Crystal; Space group; measured; Theory; Remark; Result
MgTiCu4In2; P4/mmm; -; PET-OMat-S (machine-learned potential); -; bulk modulus B 94 GPa
CuAlSe₂; P4₂/m; CuAlSe2 (chalcopyrite, I-42d): bulk modulus = 84 GPa; DFT-PBEsol; -; bulk modulus B 14 GPa
Y₄InGaN₆; P2/m; -; LMBJ; doubtful; harmonic mean of the directional hole effective masses 0.839 mₑ
Cs₄SSe; R-3m; -; PET-OMAD-S (machine-learned potential); -; "elastic modulus C44 4.18 GPa; Poisson's ratio νH in the Hill approximation 0.379; polycrystalline longitudinal sound velocity 2.152 km s⁻¹; polycrystalline transverse sound velocity 0.950 km s⁻¹; Debye temperature from elastic constants 89.79 K"